DFT results

compound; system; method; remark; result
trimethylsilyl chloride adsorbed on the bare (100) surface of NiO; molecular adsorption, coverage 0.73 nm⁻²; r2SCAN+rVV10; no Hubbard U; "shortest bond from adsorbate Cl to surface Ni 2.51 Å; largest change in Si-Cl bond length on adsorption 0.029 Å"
SiHCl3 adsorbate on delta-Ni2Si(100) indexed with b < a < c, Ni termination, precovered with CH2CHCH2 at 2.9 nm⁻²; cell cross-section 1.05 nm^2; rev-vdW-DF2; "the layer rearranges into a higher form than its reference, and a lower one may exist; a pose with a barely broken bond is lower; an adsorbed state may be short-lived"; "shortest bond from adsorbate Cl to surface Ni 2.30 Å; shortest bond from adsorbate Si to surface Ni 2.17 Å; shortest bond from adsorbate H to surface Ni 1.50 Å; longest Cl-Si bond length within the adsorbate 2.23 Å; Si-H bond length within the adsorbate 1.86 Å"